formula, symmetry, case, functional, remark, result, measured
tetragonal Fe2Pt2Pd3, #139, -, PBEsol, -, density of states within about 0.2 eV of the Fermi level 1.291 states/eV per atom; spin polarisation near the Fermi level -24.11 %; largest spin moment on one atom 2.907 μB, -
monoclinic Sc5AlN6, #8, -, PBE, -, mean electron mass 0.43 m_e, -
tetragonal NaLuO2, #141, +0.75% biaxial strain in the (001) plane, PET-OMat-S (machine-learned potential), -, "energy relative to the unstrained cell 1.121 meV/atom; mean in-plane stress, positive in tension 1.839 GPa", -
Hf2ZrTiO8, C222, +3% biaxial strain in the (001) plane, PBEsol, -, volume 13.6 Å³/atom, -
In5GaSe6, -, "2D sheet, +1.2% biaxial strain in its plane", rVV10, -, calculated smallest direct gap 1.247 eV, -
orthorhombic Ag3Cl2Br, #71, -, revPBE, -, volume 24.8 Å³/atom, -
orthorhombic Ga2AlPSb2, #44, -, PET-OMat-S (machine-learned potential), -, elastic Debye temperature 295.6 K, -
orthorhombic CdZn2O3, #44, +1.5% biaxial strain in the (001) plane, PET-MAD-S 1.6 (machine-learned potential), -, volume 13.1 Å³/atom, -
Ga2Al3P2As3, R3m, on the lattice of In2Al3P2As3, PBE, -, mean distance to the nearest neighbour 2.500 Å; mean distance from the Ga site to its 4 nearest neighbours 2.521 Å, -
Mg2Pd3O8, P63mc, -, PBEsol, "doubtful: the k-points may have missed a band edge, or a crossing of bands", hole mass (harmonic mean over directions) 3.829 m_e, -
orthorhombic Ti2WCN2, #44, -, PBEsol, -, volume 9.7 Å³/atom, -
tetragonal Pb2TiSnO6, #123, at 10 GPa, PET-OMat-S (machine-learned potential), -, volume 12.6 Å³/atom, -
tetragonal Sn2FeNbO6, #123, at 3 GPa, PBEsol, -, lattice constant a 3.913 Å; lattice constant c 7.725 Å; density 6.770 g/cm³; mean distance to the nearest neighbour 2.057 Å; shortest distance from Fe to its first shell of neighbours 1.892 Å; longest distance from Fe to its first shell of neighbours 1.956 Å, -
monoclinic ordered PtNiGe0.5Si1.5, #6, +1% uniaxial strain along [100], PBE, -, "density of states within about 0.2 eV of the Fermi level 0.273 states/eV per atom; energy relative to the unstrained cell 0.805 meV/atom; uniaxial stress, positive in tension 1.761 GPa", -
hexagonal GaN (gallium nitride), #194, -, GW (G₀W₀@LDA), -, calculated smallest direct gap 2.201 eV, "GaN (hexagonal, P63mc): band gap 3.4 eV"
monoclinic InGaS3, #12, -, PBEsol, without LO-TO splitting, top optical phonon 358 cm-1, -